Simulation summary

r2SCAN on r2SCAN+rVV10 geometries predicts that a surface Al atom (bonded to 7 Al, and to C of the adsorbate; 0.4 Å above the adsorbate-free surface's top heavy atom; one of 2 alike) beside intact adsorbed C2H4 on adsorbate-free Al(111) (coverage 0.91 per nm²) has a Bader charge of Al (ground state) of 0.86 e and a Bader charge of Al (with the core hole, counting its charge) of -0.43 e.